Computed values

n = 3 Ruddlesden-Popper Ba4Pb3O10 was studied in LDA (remark: doubtful: it includes the strain energy of another functional's geometry), where its ΔE_f equals -2.19 eV/atom. Within HSE06, monoclinic BiGaO3 (Cm) is found to have a ΔE_f of -1.51 eV/atom. NiZnAs (P4/nmm) was studied in LDA (remark: doubtful: it includes the strain energy of another functional's geometry), where its ΔE_f equals -0.26 eV/atom. tetragonal Rb2HgGeSe4 (I-42m) was studied in PBEsol, where its ΔE_f equals -0.69 eV/atom. Within PET-OMat-S (machine-learned potential), tetragonal Rh2NiGe (P4/mmm) is found to have a ΔE_f of -0.27 eV/atom. Within HSE06, LaPdIn2 (Cmcm) is found to have a ΔE_f of -0.84 eV/atom. Within PET-OMAD-S (machine-learned potential), K4ZnBi2 (R-3m) is found to have a ΔE_f of -0.35 eV/atom. monoclinic Cs2Na3H5 (C2/m) was studied in r²SCAN+D4 (remark: doubtful: it includes the strain energy of another functional's geometry), where its ΔE_f equals -0.28 eV/atom. LuScNb2O8 (I-4m2) was studied in r2SCAN, where its ΔE_f equals -3.23 eV/atom. Within r²SCAN+rVV10, rhombohedral SrPt4O8 (R-3m) is found to have a ΔE_f of -0.82 eV/atom. Within r²SCAN+rVV10, Ta2NiSi2 (Immm) is found to have a ΔE_f of -0.71 eV/atom. trigonal GaAlBP3 (P3m1) was studied in AM05, where its ΔE_f equals -0.22 eV/atom. tetragonal Na3Au2I (P4/mmm) was studied in HSE06 (remark: doubtful: it includes the strain energy of another functional's geometry), where its ΔE_f equals -0.51 eV/atom. Within LDA, BaSrS2O8 (P-3m1) (remark: doubtful: it includes the strain energy of another functional's geometry) is found to have a ΔE_f of -2.53 eV/atom. Within optB86b-vdW, orthorhombic Hg4MgS4Te (Imm2) (remark: doubtful: it includes the strain energy of another functional's geometry) is found to have a ΔE_f of -0.42 eV/atom. Within LDA, orthorhombic KRb3Br3ClF4 (Amm2) (remark: doubtful: it includes the strain energy of another functional's geometry) is found to have a ΔE_f of -2.06 eV/atom. YTiC (P4/nmm) was studied in LDA (remark: doubtful: it includes the strain energy of another functional's geometry), where its ΔE_f equals -0.21 eV/atom. monoclinic Pb2Sn2SeSTe2 (Pm) was studied in LDA, where its ΔE_f equals -0.39 eV/atom. tetragonal BaGa3Si (I4mm) was studied in PBEsol, where its ΔE_f equals -0.42 eV/atom. tetragonal YZrTi2P2 (I4mm) was studied in r2SCAN, where its ΔE_f equals -1.24 eV/atom. Within r2SCAN, InGaAlP3 (Cm) is found to have a ΔE_f of -0.54 eV/atom. cubic La6Al2O (Fm-3m) was studied in TM, where its ΔE_f equals -0.76 eV/atom. tetragonal Nb5Ru (P4/mmm) was studied in HSE06, where its ΔE_f equals -0.19 eV/atom. monoclinic Mg3O2Se (Cc) was studied in HSE06, where its ΔE_f equals -2.13 eV/atom.